Computed values

We ran DFT-PBEsol on lead hafnium oxide (Pb<sub>3</sub>Hf<sub>2</sub>O<sub>7</sub>) (I4/mmm) and found that its conduction-band effective mass is 0.39 mₑ.

When magnesium zinc arsenide (Mg<sub>2</sub>ZnAs<sub>2</sub>) (I4/mmm) is calculated with PET-OMat-S (machine-learned potential) (remark: without LO-TO splitting), the maximum zone-center phonon frequency (no LO-TO splitting) is 315 cm^-1.